DFT results

When Ta3N4 in Pnma is calculated with r²SCAN, the ΔE vs. competing phases is -8 meV atom⁻¹ and the electronic DOS g(EF) is 0.22 per eV per atom. We ran HSEsol on cubic CsBPO4F in P2_13 and found that its ΔE vs. competing phases is -48 meV atom⁻¹. When triclinic Ru7Si8 in P1 is calculated with r²SCAN, the ΔE vs. competing phases is 75 meV atom⁻¹, the cohesive energy Ec is 5.99 eV/atom and the electronic DOS g(EF) is 0.53 per eV per atom. We ran r²SCAN+rVV10 on monoclinic Cs2HgS2 in C2/m and found that its ΔE vs. competing phases is 29 meV atom⁻¹. When Ni7Fe22O40 in P-1 is calculated with r²SCAN+U, the ΔE vs. competing phases is 11 meV atom⁻¹. We ran r²SCAN+U on BaCuO2 in Pnma and found that its ΔE vs. competing phases is 26 meV atom⁻¹. We ran r²SCAN on orthorhombic SrInRhO4 in Pmc2_1 and found that its ΔE vs. competing phases is 14 meV atom⁻¹ and its cohesive energy Ec is 4.91 eV/atom. We ran r²SCAN on orthorhombic CsFeSiO4 in Pmc2_1 and found that its ΔE vs. competing phases is 29 meV atom⁻¹. We ran r²SCAN on tetragonal FeZn in P4/mmm and found that its ΔE vs. competing phases is 10 meV atom⁻¹ and its electronic DOS g(EF) is 0.40 per eV per atom. When Ca3TbAlTi3O12 in Pc is calculated with B3LYP, the ΔE vs. competing phases is 32 meV atom⁻¹. We ran r²SCAN+rVV10 on GeW2S6 in C2 and found that its ΔE vs. competing phases is 8 meV atom⁻¹ and its cohesive energy Ec is 5.10 eV/atom. We ran r²SCAN on Ni4Pd3Cu in P4/mmm and found that its ΔE vs. competing phases is 41 meV atom⁻¹ and its electronic DOS g(EF) is 0.72 per eV per atom. When orthorhombic Ca5Bi6NiO12Cl6 in Amm2 is calculated with r²SCAN+rVV10, the ΔE vs. competing phases is 35 meV atom⁻¹. When monoclinic La4SbO4I in C2/m is calculated with r²SCAN+D4, the ΔE vs. competing phases is 10 meV atom⁻¹. When triclinic LiCo5Mn6Si12N24 in P1 is calculated with r²SCAN, the ΔE vs. competing phases is 43 meV atom⁻¹ and the electronic DOS g(EF) is 0.26 per eV per atom. We ran r²SCAN on rhombohedral CaNdNi6 in R3m and found that its ΔE vs. competing phases is 6 meV atom⁻¹ and its electronic DOS g(EF) is 0.75 per eV per atom. When Ni3SnO5 in P-1 is calculated with r²SCAN+U+rVV10, the ΔE vs. competing phases is 38 meV atom⁻¹. We ran r²SCAN+U+rVV10 on triclinic Y2BiNiO6 in P1 and found that its ΔE vs. competing phases is 54 meV atom⁻¹. We ran r²SCAN+U on monoclinic Mg12Cd2Zn4Ni3O21 in Cm and found that its ΔE vs. competing phases is 48 meV atom⁻¹. We ran r²SCAN on trigonal PtGaSi2 in P-3m1 and found that its ΔE vs. competing phases is 31 meV atom⁻¹. We ran r²SCAN on ZnAl2B2ON4 in P21 and found that its ΔE vs. competing phases is 35 meV atom⁻¹. When triclinic SbB2O3F3 in P-1 is calculated with r²SCAN+rVV10, the ΔE vs. competing phases is 24 meV atom⁻¹. When orthorhombic Hf3BC2 in Cmcm is calculated with r²SCAN, the ΔE vs. competing phases is 45 meV atom⁻¹ and the electronic DOS g(EF) is 0.22 per eV per atom. When monoclinic Cr3OsO6F2 in P2 is calculated with r²SCAN+rVV10 (remark: with spin-orbit coupling), the ΔE vs. competing phases is 51 meV atom⁻¹.